Computed values

Formula & Symmetry & Method & Bulk modulus B [GPa] \\
\hline
ScAg2InO4 & P-3m1 & DFT-PBEsol & 131 \\